First-principles data

| compound | space group | case | experiment | method | remark | surface formation energy [J m⁻²] |
|---|---|---|---|---|---|---|
| rutile-type SiO2 | - | (001) slab, 4.0 Å thick | SiO2 (phase not stated): mean surface energy = 0.287 J/m² (surface free energy in vacuo) | PBEsol | - | 3.16 |
| ordered Sr0.5Ca0.5 | P4/mmm, no. 123 | (110) slab, 11.5 Å thick | - | PBEsol | - | 0.64 |
| TaMnIrAl | F-43m, no. 216 | (110) slab, 4.3 Å thick | - | SevenNet-l3i5 (machine-learned potential) | - | 1.87 |
| zinc-blende ZnSe | - | (110) slab, 4.0 Å thick | surface energy = 0.6 J/m² ((110) face, fracture energy, fracture experiments) | PBEsol | - | 0.34 |
| alpha-CdSO4 | Pmn2_1, no. 31 | (100) slab, 13.0 Å thick | - | r2SCAN | - | 0.48 |
| TaVC | P3m1, no. 156 | (11-20) slab, 7.5 Å thick | - | PBEsol | - | 3.64 |
| metacinnabar (HgS) | - | (110) slab, 8.3 Å thick | - | PET-OMAD-S+D3(BJ) (machine-learned potential) | - | 0.44 |
| CoAg2Cu | C2/m, no. 12 | (010) slab, 8.0 Å thick | - | PBEsol | - | 1.31 |
| Nb2AsP | Imm2 | (010) surface, 3.4 Å film | - | PBE | - | 1.79 |
| In2GaAs3 | I-4m2 | (100) surface, 6.3 Å film | - | LDA | doubtful: it includes the strain energy of another functional's geometry | 0.72 |
| ThSb2 | P4/nmm, no. 129 | (100) slab, 4.4 Å thick | - | r2SCAN | - | 0.80 |
| CrN | P-6m2 | (11-20) surface, 4.0 Å film | - | PET-OMat-S (machine-learned potential) | - | 2.54 |
| LuRu2Si2 | I4/mmm, no. 139 | (100) slab, 4.2 Å thick | - | PET-OMAD-S (machine-learned potential) | - | 2.20 |
| Sr2ZrTiO6 | I4/m, no. 87 | (100) slab, 11.2 Å thick | - | PBE+U | doubtful: it includes the strain energy of another functional's geometry | 1.10 |
| NbRu2Ti | Fm-3m, no. 225 | (110) slab, 8.7 Å thick | - | PBE | doubtful: it includes the strain energy of another functional's geometry | 2.06 |
| Pt2Al9 | P2_1/c, no. 14 | (001) slab, 13.2 Å thick | - | WC | doubtful: it includes the strain energy of another functional's geometry | 1.53 |